formula & symmetry & theory & result \\
\hline
Ba2Au4GaSi3 & P-4m2, No. 115 & r²SCAN & Ba 5p orbital occupancy per atom 6.0; barium 5p band centre (filled states only, Fermi level at zero) -13.22 eV; Au 5d orbital occupancy per atom 9.6; gold 5d band centre (filled states only, Fermi level at zero) -5.15 eV; Ga 4s orbital occupancy per atom 1.5; gallium 4s band centre (filled states only, Fermi level at zero) -6.08 eV \\
V4Ru3Ir & Pmmm, No. 47 & r²SCAN & V 3d orbital occupancy per atom 3.8; vanadium 3d band centre (filled states only, Fermi level at zero) -2.66 eV; Ru 4d orbital occupancy per atom 7.3; ruthenium 4d band centre (filled states only, Fermi level at zero) -3.54 eV; Ir 5d orbital occupancy per atom 7.9; iridium 5d band centre (filled states only, Fermi level at zero) -4.13 eV \\
CsCaTiBr6 & C2, No. 5 & r2SCAN+U+rVV10 & Cs 5p orbital occupancy per atom 6.0; mean energy of the filled cesium 5p states measured from the valence band edge -7.57 eV; Ti 3d orbital occupancy per atom 2.4; mean energy of the filled titanium 3d states measured from the valence band edge -2.10 eV; Br 4p orbital occupancy per atom 5.6; mean energy of the filled bromine 4p states measured from the valence band edge -2.28 eV \\
Cs3Ag2HgCl9 & P-3m1, No. 164 & r2SCAN+rVV10 & Cl 3p orbital occupancy per atom 5.6; chlorine 3p band centre (filled states only, Fermi level at zero) -2.26 eV \\
K5AuP2 & P63/mmc & r2SCAN+rVV10 & K 3p orbital occupancy per atom 6.0; mean energy of the filled potassium 3p states measured from the valence band edge -14.96 eV; Au 5d orbital occupancy per atom 9.7; mean energy of the filled gold 5d states measured from the valence band edge -4.12 eV; P 3p orbital occupancy per atom 4.6; mean energy of the filled phosphorus 3p states measured from the valence band edge -1.12 eV \\
Co5Al2GeB2 & P4/mbm & r²SCAN & Co 3d orbital occupancy per atom 8.0; cobalt 3d band centre (filled states only, Fermi level at zero) -2.34 eV; Al 3p orbital occupancy per atom 2.2; aluminum 3p band centre (filled states only, Fermi level at zero) -5.17 eV; Ge 4s orbital occupancy per atom 1.3; germanium 4s band centre (filled states only, Fermi level at zero) -10.31 eV \\
ZrTi5Ga3 & P6_3/mcm, No. 193 & r²SCAN & Ga 4p orbital occupancy per atom 2.7; gallium 4p band centre (filled states only, Fermi level at zero) -2.38 eV \\
SnGeS2 & Pmn2_1, No. 31 & r2SCAN+rVV10 & S 3p orbital occupancy per atom 4.5; mean energy of the filled sulfur 3p states measured from the valence band edge -3.45 eV \\
YScHf2N4 & Imma, No. 74 & r²SCAN & N 2p orbital occupancy per atom 4.2; nitrogen 2p band centre (filled states only, Fermi level at zero) -4.87 eV \\
Sr2MnGaSe5 & Cmc21 & r2SCAN+rVV10 & Mn 3d orbital occupancy per atom 5.3; manganese 3d band centre (filled states only, Fermi level at zero) -3.32 eV; Ga 4s orbital occupancy per atom 1.0; gallium 4s band centre (filled states only, Fermi level at zero) -7.75 eV; Ga 4p orbital occupancy per atom 1.8; Se 4p orbital occupancy per atom 4.9 \\
As2S3 & Pnma, No. 62 & r2SCAN+rVV10 & As 4s orbital occupancy per atom 1.9; mean energy of the filled arsenic 4s states measured from the valence band edge -10.07 eV; As 4p orbital occupancy per atom 2.6; S 3p orbital occupancy per atom 4.4; mean energy of the filled sulfur 3p states measured from the valence band edge -2.80 eV \\
Y2NbRu2 & Immm, No. 71 & r²SCAN & Y 4d orbital occupancy per atom 1.9; yttrium 4d band centre (filled states only, Fermi level at zero) -1.96 eV; Nb 4d orbital occupancy per atom 4.1; niobium 4d band centre (filled states only, Fermi level at zero) -2.32 eV; Ru 4d orbital occupancy per atom 7.4; ruthenium 4d band centre (filled states only, Fermi level at zero) -2.37 eV \\
Y3AuGa3 & C2/m & r²SCAN & Ga 4p orbital occupancy per atom 2.5; gallium 4p band centre (filled states only, Fermi level at zero) -2.14 eV \\
Y8RhGa2 & C2/m, No. 12 & r²SCAN & Ga 4p orbital occupancy per atom 2.6; gallium 4p band centre (filled states only, Fermi level at zero) -1.69 eV \\
C15H9BrCl2O & P-1 & r2SCAN+rVV10 & Br 4p orbital occupancy per atom 5.0; mean energy of the filled bromine 4p states measured from the valence band edge -2.23 eV; Cl 3p orbital occupancy per atom 5.0; mean energy of the filled chlorine 3p states measured from the valence band edge -3.18 eV \\
Hf4ZnGe & P4/mcc, No. 124 & r²SCAN & Ge 4p orbital occupancy per atom 3.1; germanium 4p band centre (filled states only, Fermi level at zero) -3.26 eV \\
GeClF & P1 & r2SCAN+rVV10 & F 2p orbital occupancy per atom 5.6; mean energy of the filled fluorine 2p states measured from the valence band edge -4.46 eV \\
TiNbRhIr & I-4m2, No. 119 & r²SCAN & Ti 3d orbital occupancy per atom 2.8; titanium 3d band centre (filled states only, Fermi level at zero) -2.26 eV; Nb 4d orbital occupancy per atom 4.2; niobium 4d band centre (filled states only, Fermi level at zero) -2.91 eV; Rh 4d orbital occupancy per atom 8.3; rhodium 4d band centre (filled states only, Fermi level at zero) -3.12 eV \\
KCaBO3 & P6_3/mmc, No. 194 & r²SCAN & K 3p orbital occupancy per atom 6.0; mean energy of the filled potassium 3p states measured from the valence band edge -12.24 eV; B 2p orbital occupancy per atom 1.1; mean energy of the filled boron 2p states measured from the valence band edge -4.24 eV; O 2p orbital occupancy per atom 5.1; mean energy of the filled oxygen 2p states measured from the valence band edge -2.62 eV \\
WIrPt & Imm2, No. 44 & r²SCAN & W 5d orbital occupancy per atom 4.9; tungsten 5d band centre (filled states only, Fermi level at zero) -3.36 eV; Ir 5d orbital occupancy per atom 7.9; iridium 5d band centre (filled states only, Fermi level at zero) -3.36 eV; Pt 5d orbital occupancy per atom 8.8; platinum 5d band centre (filled states only, Fermi level at zero) -4.20 eV \\
Sm2As4O9 & P-1, No. 2 & r²SCAN & O 2p orbital occupancy per atom 4.9; mean energy of the filled oxygen 2p states measured from the valence band edge -3.04 eV \\
Sr2LaSe3 & P-3m1, No. 164 & r2SCAN+rVV10 & La 5d orbital occupancy per atom 2.1; La 4f orbital occupancy per atom 0.2; lanthanum 4f band centre (filled states only, Fermi level at zero) -3.04 eV; Se 4p orbital occupancy per atom 5.1; selenium 4p band centre (filled states only, Fermi level at zero) -4.04 eV \\
Co3Zn10 & Fmm2, No. 42 & r²SCAN & Co 3d orbital occupancy per atom 8.0; cobalt 3d band centre (filled states only, Fermi level at zero) -2.25 eV; Zn 3d orbital occupancy per atom 10; zinc 3d band centre (filled states only, Fermi level at zero) -7.72 eV \\
Y2Mn2GeSiC & Cm, No. 8 & r²SCAN & Y 4d orbital occupancy per atom 2.1; Mn 3d orbital occupancy per atom 5.7; manganese 3d band centre (filled states only, Fermi level at zero) -2.84 eV; Ge 4s orbital occupancy per atom 1.4; germanium 4s band centre (filled states only, Fermi level at zero) -9.27 eV; Ge 4p orbital occupancy per atom 3.2 \\
C12H20Cl2N2O2Pd & P21 & r2SCAN+rVV10 & C 2p orbital occupancy per atom 2.8; mean energy of the filled carbon 2p states measured from the valence band edge -4.85 eV; O 2p orbital occupancy per atom 4.2; mean energy of the filled oxygen 2p states measured from the valence band edge -5.48 eV; Cl 3p orbital occupancy per atom 5.5; mean energy of the filled chlorine 3p states measured from the valence band edge -1.65 eV \\
TaTe5 & Cmcm & r2SCAN+rVV10 & Ta 5d orbital occupancy per atom 4.1; tantalum 5d band centre (filled states only, Fermi level at zero) -3.30 eV; Te 5s orbital occupancy per atom 1.9; tellurium 5s band centre (filled states only, Fermi level at zero) -11.85 eV; Te 5p orbital occupancy per atom 4.1; tellurium 5p band centre (filled states only, Fermi level at zero) -3.63 eV \\
La2AgN & Cmcm, No. 63 & r²SCAN & La 5d orbital occupancy per atom 1.9; lanthanum 5d band centre (filled states only, Fermi level at zero) -2.09 eV; La 4f orbital occupancy per atom 0.2; lanthanum 4f band centre (filled states only, Fermi level at zero) -2.13 eV; Ag 4d orbital occupancy per atom 9.8; silver 4d band centre (filled states only, Fermi level at zero) -5.12 eV \\
η-carbide-type Ti3Zn3O & - & r²SCAN & Ti 3d orbital occupancy per atom 3.0; titanium 3d band centre (filled states only, Fermi level at zero) -1.62 eV; Zn 3d orbital occupancy per atom 9.9; zinc 3d band centre (filled states only, Fermi level at zero) -7.52 eV; O 2p orbital occupancy per atom 4.9; oxygen 2p band centre (filled states only, Fermi level at zero) -7.40 eV \\
BiAlIrO6 & P-31c, No. 163 & r²SCAN & Bi 6s orbital occupancy per atom 1.8; mean energy of the filled bismuth 6s states measured from the valence band edge -8.72 eV; Bi 6p orbital occupancy per atom 1.2; mean energy of the filled bismuth 6p states measured from the valence band edge -4.74 eV; Al 3p orbital occupancy per atom 0.6; mean energy of the filled aluminum 3p states measured from the valence band edge -4.91 eV \\
Sc2MgAu4Al & R-3m, No. 166 & r²SCAN & Sc 3d orbital occupancy per atom 2.0; scandium 3d band centre (filled states only, Fermi level at zero) -2.62 eV; Au 5d orbital occupancy per atom 9.6; gold 5d band centre (filled states only, Fermi level at zero) -5.24 eV; Al 3p orbital occupancy per atom 2.7; aluminum 3p band centre (filled states only, Fermi level at zero) -3.60 eV \\
scheelite-type YCrO4 & - & r2SCAN+U & Y 4d orbital occupancy per atom 1.1; mean energy of the filled yttrium 4d states measured from the valence band edge -4.39 eV; Cr 3d orbital occupancy per atom 3.9; mean energy of the filled chromium 3d states measured from the valence band edge -4.62 eV; O 2p orbital occupancy per atom 4.8; mean energy of the filled oxygen 2p states measured from the valence band edge -3.70 eV \\
C32H30N2O8 & P1, No. 1 & r2SCAN+rVV10 & C 2p orbital occupancy per atom 2.7; mean energy of the filled carbon 2p states measured from the valence band edge -5.07 eV; H 1s orbital occupancy per atom 0.7; mean energy of the filled hydrogen 1s states measured from the valence band edge -5.65 eV; O 2p orbital occupancy per atom 4.4; mean energy of the filled oxygen 2p states measured from the valence band edge -4.07 eV \\